DFT results

ZrRh5Al4 (P4/mmm)
functional: r2SCAN
lattice constant a: 2.967 Å
lattice constant c: 15.96 Å
density: 8.434 g/cm³
mean distance to the nearest neighbour: 2.591 Å
shortest distance between two atoms: 2.552 Å

ordered CdS0.8Se0.2 (R-3m)
functional: r2SCAN
lattice constant a: 3.889 Å
lattice constant c: 47.63 Å
density: 6.141 g/cm³
mean distance to the nearest neighbour: 2.743 Å
shortest distance between two atoms: 2.736 Å

In6N2P3Sb (Pm), Se substituting for P (site 3 of 3), 1 in 6
functional: r2SCAN
lattice constant a: 5.597 Å
lattice constant b: 4.049 Å
lattice constant c: 12.47 Å
mean distance from the doped site to its 4 nearest neighbours: 2.806 Å
change in volume per atom: 1.777 %

SrV4O10 (P-1), point defect Ni_V (site 3 of 4), sublattice concentration 1/8
functional: r2SCAN
lattice constant a: 6.107 Å
lattice constant b: 7.303 Å
lattice constant c: 9.005 Å
mean distance from the doped site to its 5 nearest neighbours: 1.946 Å
change in volume per atom: 0.124 %

GaAlP2 (R-3m)
functional: HSE06
lattice constant a: 3.855 Å
lattice constant c: 38.84 Å
density: 3.162 g/cm³
mean distance to the nearest neighbour: 2.297 Å
shortest distance between two atoms: 2.206 Å

MoVSe4 (Pmma), point defect Cl_Se (next to 1 Mo and 2 V), 12.5% Cl doping
functional: rVV10
lattice constant a: 12.88 Å
lattice constant b: 3.334 Å
lattice constant c: 5.805 Å
mean distance from the doped site to its 3 nearest neighbours: 2.474 Å
change in volume per atom: -1.382 %

hexagonal InGaO3 (P63/mmc), Fe substituting for Ga, 1 in 6
functional: HSE06
lattice constant a: 3.324 Å
lattice constant c: 12.09 Å
mean distance from the doped site to its 5 nearest neighbours: 1.961 Å
change in volume per atom: 0.413 %

A15 Nb3Ir, point defect Ag_Ir, sublattice concentration 1/8
functional: r2SCAN
lattice constant a: 5.159 Å
mean distance from the doped site to its 12 nearest neighbours: 2.926 Å
change in volume per atom: 0.549 %

Ti5Al11 (P4mm)
functional: r2SCAN
lattice constant a: 3.908 Å
lattice constant c: 16.42 Å

monoclinic Ba2BiTaO6, point defect Ge_Ta, sublattice concentration 1/4
functional: r2SCAN
lattice constant a: 10.39 Å
lattice constant b: 6.014 Å
lattice constant c: 6.054 Å
mean distance from the doped site to its 6 nearest neighbours: 1.949 Å
change in volume per atom: -2.285 %

Nb (Fd-3m)
functional: r2SCAN
lattice constant a: 7.663 Å
density: 8.227 g/cm³
mean distance to the nearest neighbour: 2.865 Å
mean distance from Nb to its 6 nearest neighbours: 2.865 Å
expt.: Nb (bcc, Im-3m): density = 8.58 g/cm³ (293 K, X-ray diffraction)

CrPd6Ga (P4/mmm), Co substituting for Pd (next to 4 Cr and 8 Pd), 1 in 24
functional: PBEsol
lattice constant a: 3.843 Å
lattice constant c: 7.637 Å
mean distance from the doped site to its 12 nearest neighbours: 2.664 Å
change in volume per atom: -0.885 %

scheelite-type ZrGeO4, point defect Zn_Ge, sublattice concentration 1/4
functional: r2SCAN
lattice constant a: 4.931 Å
lattice constant c: 10.53 Å
mean distance from the doped site to its 4 nearest neighbours: 1.916 Å
change in volume per atom: 1.752 %

CdHg3S4 (Pmn21), Zn substituting for Cd, 1 in 4
functional: r2SCAN
lattice constant a: 8.326 Å
lattice constant b: 7.214 Å
lattice constant c: 6.808 Å
mean distance from the doped site to its 4 nearest neighbours: 2.358 Å
change in volume per atom: -1.690 %

RbNaS (P4/nmm), point defect Pt_Na, sublattice concentration 1/8
functional: r2SCAN
lattice constant a: 4.704 Å
lattice constant c: 7.702 Å
mean distance from the doped site to its 4 nearest neighbours: 2.630 Å
change in volume per atom: 2.420 %

Cd2Sn2AsSb3 (C2), Bi substituting for Cd, 1 in 8
functional: r2SCAN
lattice constant a: 14.24 Å
lattice constant b: 6.553 Å
lattice constant c: 6.498 Å
mean distance from the doped site to its 4 nearest neighbours: 3.005 Å
change in volume per atom: 2.303 %